{"formula": "Ni3PtSi2", "sg": "P4mm, No. 99", "xc": "r²SCAN", "shortest Ni–Si bond length [Å]": 2.26, "shortest Pt–Si bond length [Å]": 2.30}
{"formula": "MnNiPdGa", "sg": "F-43m, No. 216", "xc": "r²SCAN", "shortest Mn–Ni bond length [Å]": 2.59, "shortest Mn–Pd bond length [Å]": 2.59, "shortest Ni–Ga bond length [Å]": 2.59}
{"formula": "CoSi4", "sg": "I4/mmm", "xc": "r²SCAN", "shortest Co–Si bond length [Å]": 2.29}
{"formula": "BaCa4Au4", "sg": "P42/n", "xc": "r²SCAN", "smallest gold–gold separation d_min [Å]": 2.88, "shortest Ca–Au bond length [Å]": 2.98, "shortest Ba–Au bond length [Å]": 3.32}
{"formula": "Rb3Na2HgF9", "sg": "P-3m1, No. 164", "xc": "r²SCAN", "shortest Hg–F bond length [Å]": 2.10, "shortest Na–F bond length [Å]": 2.17, "shortest Rb–F bond length [Å]": 2.81}
{"formula": "VRu6Ga5", "sg": "Immm, No. 71", "xc": "r²SCAN", "shortest Ru–Ga bond length [Å]": 2.55, "shortest V–Ru bond length [Å]": 2.59}
{"formula": "MgRhAgIn", "sg": "F-43m, No. 216", "xc": "r²SCAN", "shortest Mg–Ag bond length [Å]": 2.80, "shortest Mg–Rh bond length [Å]": 2.80, "shortest Rh–In bond length [Å]": 2.80}
{"formula": "Mg2CoI6", "sg": "P-31m, No. 162", "xc": "r2SCAN+U+rVV10", "shortest Co–I bond length [Å]": 2.84, "shortest Mg–I bond length [Å]": 2.91}
{"formula": "ScGa2", "sg": "P6/mmm", "xc": "r²SCAN", "smallest gallium–gallium separation d_min [Å]": 2.46, "shortest Sc–Ga bond length [Å]": 2.97}
{"formula": "Sc3RhGa12", "sg": "P4/mmm, No. 123", "xc": "r²SCAN", "smallest gallium–gallium separation d_min [Å]": 2.69, "shortest Rh–Ga bond length [Å]": 2.69, "shortest Sc–Ga bond length [Å]": 2.88}
{"formula": "K4Pa3Si4O17", "sg": "C2/m, No. 12", "xc": "r²SCAN", "shortest Si–O bond length [Å]": 1.62, "shortest Pa–O bond length [Å]": 2.10, "shortest K–O bond length [Å]": 2.81}
{"formula": "Ca2Mn2Si3O12", "sg": "I4_1/acd, No. 142", "xc": "r2SCAN+U", "shortest Si–O bond length [Å]": 1.62, "shortest Mn–O bond length [Å]": 1.89, "shortest Ca–O bond length [Å]": 2.29}
{"formula": "Sr2MgAg3Ge4", "sg": "P-4m2, No. 115", "xc": "r²SCAN", "shortest Ag–Ge bond length [Å]": 2.58, "shortest Mg–Ge bond length [Å]": 2.72, "shortest Sr–Ag bond length [Å]": 3.37}
{"formula": "La2CoNiC", "sg": "P4/mmm, No. 123", "xc": "r²SCAN", "shortest Co–C bond length [Å]": 1.80, "shortest La–C bond length [Å]": 2.64, "shortest La–Ni bond length [Å]": 3.19}
{"formula": "Nd2Mn3Sb4S12", "sg": "P-1, No. 2", "xc": "r²SCAN", "shortest Mn–S bond length [Å]": 2.44, "shortest Sb–S bond length [Å]": 2.48, "shortest Nd–S bond length [Å]": 2.90}
{"formula": "ScHfZnAl", "sg": "P4mm, No. 99", "xc": "r²SCAN", "shortest Sc–Zn bond length [Å]": 2.84, "shortest Hf–Zn bond length [Å]": 2.85, "shortest Hf–Al bond length [Å]": 2.90}
{"formula": "PtRu2O6", "sg": "P-3m1, No. 164", "xc": "r²SCAN", "shortest Ru–O bond length [Å]": 1.95, "shortest Pt–O bond length [Å]": 2.00}
{"formula": "Sr2RuAgN", "sg": "P4/mmm, No. 123", "xc": "r²SCAN", "shortest Ru–N bond length [Å]": 1.89, "shortest Sr–N bond length [Å]": 2.71, "shortest Sr–Ag bond length [Å]": 3.31}
{"formula": "WTeBr9", "sg": "P21/m", "xc": "r2SCAN+U+rVV10", "shortest W–Br bond length [Å]": 2.42, "shortest Te–Br bond length [Å]": 2.52}
{"formula": "Au6InSb", "sg": "I4/mmm, No. 139", "xc": "r²SCAN", "smallest gold–gold separation d_min [Å]": 2.77, "shortest Au–In bond length [Å]": 2.77, "shortest Au–Sb bond length [Å]": 2.87}
{"formula": "CaCu2Sb2", "sg": "P4/nmm", "xc": "r²SCAN", "shortest Cu–Sb bond length [Å]": 2.51, "shortest Ca–Sb bond length [Å]": 3.32}
{"formula": "ordered In0.875Ga0.125", "sg": "Fm-3m, No. 225", "xc": "r²SCAN", "shortest In–Ga bond length [Å]": 3.29, "smallest indium–indium separation d_min [Å]": 3.29}
{"formula": "La2Pd4Ga3Sn", "sg": "P-4m2, No. 115", "xc": "r²SCAN", "shortest Pd–Ga bond length [Å]": 2.48, "shortest Pd–Sn bond length [Å]": 2.65, "shortest La–Pd bond length [Å]": 3.33}
{"formula": "BaCu2(TeO3)2Cl2", "sg": "P21", "xc": "r²SCAN", "shortest Te–O bond length [Å]": 1.88, "shortest Cu–O bond length [Å]": 1.93, "shortest Cu–Cl bond length [Å]": 2.33, "shortest Ba–O bond length [Å]": 2.58}
{"formula": "CrNi9Ga2", "sg": "P4/mmm, No. 123", "xc": "r²SCAN", "shortest Cr–Ni bond length [Å]": 2.47, "smallest nickel–nickel separation d_min [Å]": 2.47, "shortest Ni–Ga bond length [Å]": 2.49}
{"formula": "Ca3In2As4", "sg": "C2/c, No. 15", "xc": "r2SCAN+rVV10", "shortest In–As bond length [Å]": 2.61, "shortest Ca–As bond length [Å]": 2.89}
{"formula": "NiIr2Zn", "sg": "C2/m", "xc": "r²SCAN", "shortest Ni–Ir bond length [Å]": 2.59, "shortest Ir–Zn bond length [Å]": 2.62}
{"formula": "Mg2Cu3Al", "sg": "P63/mmc", "xc": "r²SCAN", "smallest copper–copper separation d_min [Å]": 2.46, "shortest Cu–Al bond length [Å]": 2.48, "shortest Mg–Cu bond length [Å]": 2.86}
{"formula": "BiAsN", "sg": "Cm, No. 8", "xc": "r2SCAN+rVV10", "smallest nitrogen–nitrogen separation d_min [Å]": 1.10, "shortest Bi–As bond length [Å]": 2.76}
{"formula": "YNiZnGe2", "sg": "I-4m2, No. 119", "xc": "r²SCAN", "shortest Ni–Ge bond length [Å]": 2.43, "shortest Zn–Ge bond length [Å]": 2.43, "shortest Y–Ge bond length [Å]": 3.09}
{"formula": "AlGeI", "sg": "Cmcm, No. 63", "xc": "r2SCAN+rVV10", "shortest Al–Ge bond length [Å]": 2.45, "shortest Al–I bond length [Å]": 2.71}
{"formula": "KCu2TcCl8", "sg": "P-1, No. 2", "xc": "r2SCAN+rVV10", "shortest Cu–Cl bond length [Å]": 2.22, "shortest Tc–Cl bond length [Å]": 2.33, "shortest K–Cl bond length [Å]": 3.07}